Calculated properties

Task: estimate the r²SCAN result for a tellurium-on-selenium substitution (next to 3 W) in TaWS₂Se₂ (R3m) (1 out of 8) (remark: doubtful: the average over energy may be far from the value at the Fermi level itself, and can even change the other way).
Answer: density of states within about 0.4 eV of the Fermi level 0.336 states/eV per atom

Task: estimate the GGA-PBEsol result for CsCd₂BO₃Cl₂ (R32).
Answer: mean electron mass 0.52 electron masses

Q: What does GGA-PBEsol give for La₄YIn₅ (P4/mmm)?
A: The volume is 28.7 Å³ per atom.

Task: estimate the vdW-DF result for rhombohedral lithium niobate (R3c).
Answer: theoretical widest gap near the Fermi level 3.512 eV and theoretical gap between filled and empty levels 3.512 eV
Experimentally, LiNbO3 (R3c) has a band gap of 4.2 eV (trigonal, single crystal).

Task: estimate the HSEsol result for a gallium-on-zinc substitution (next to 6 Ag and 2 Au) in AuAg₅Zn₆ (Cmmm) (1 out of 18).
Answer: density of states within about 0.4 eV of the Fermi level 0.208 states/eV per atom

Q: What does HSEsol give for the (110) face of ordered In₀.₆Ga₀.₄Te (I4/mmm) (d_slab = 12.1 Å) (remark: doubtful: the k-mesh, or the interpolation on it, may be too coarse)?
A: The density of states within about 0.2 eV of the Fermi level is 0.336 states/eV per atom.

Q: What does r²SCAN give for the (110) surface of Y3Cu2Al (P4/mmm) (4.9 Å film)?
A: The surface energy is 1.15 J/m².

Task: estimate the GGA-PBEsol result for K₂Cd₂F₂BrCl₃ (Pm).
Answer: energy of mixing from KCdFCl2 and KCdFBr2 in the P21/m structure 3.513 meV/atom

Q: What does GGA-PBEsol give for the (110) face of Pd₄AuSn (C2/m) (d_slab = 10.7 Å)?
A: The surface energy is 1.66 J/m².

Q: What does r2SCAN+SOC give for the (100) face of TaRh₂Zn (I4/mmm) (d_slab = 10.2 Å)?
A: The work function is 4.67 eV.

Task: estimate the GGA-PBEsol result for a nickel-on-iron substitution in FeMnAl₂ (P4/mmm) (1 out of 8).
Answer: density of states within about 0.4 eV of the Fermi level 0.828 states/eV per atom, spin polarisation near the Fermi level -36.19 %, net spin moment of the cell 17.95 μB and largest spin moment on one atom 2.221 μB

Task: estimate the MS-B86bl result for a niobium-on-tungsten substitution (site 1 of 2) in W₂MoVTe₈ (Pmm2) (1 out of 4).
Answer: density of states within about 0.4 eV of the Fermi level 0.366 states/eV per atom, spin polarisation near the Fermi level -17.03 %, net spin moment of the cell 2.904 μB and largest spin moment on one atom 1.258 μB

Task: estimate the HSE result for a neutral In-on-Sc antisite (next to 8 Au, 3 In and 3 Sc) in Sc2Au3In (P-3m1) (36-atom cell, from the pure elements) (remark: doubtful: it includes the strain energy of another functional's geometry).
Answer: defect formation energy 1.69 eV

Task: estimate the GGA-PBEsol result for the (112̄0) face of dicobalt nitride (P3̄1m) (d_slab = 9.3 Å).
Answer: mean distance to the nearest neighbour 1.833 Å, distance between the film's outermost nuclei 8.018 Å and shortest distance between two atoms 1.776 Å

Q: What does PET-MAD-S 1.6 (machine-learned potential) give for neutral antisite copper on the antimony sublattice (4-fold site) in LaCuPdSb₂ (P4/nmm) (40-atom host supercell, chemical potentials taken from the elemental phases)?
A: The defect formation energy is 0.27 eV.

Task: estimate the optPBE-vdW result for Zr₂Ni₄GaSb (C2/m).
Answer: density of states within about 0.4 eV of the Fermi level 0.579 states/eV per atom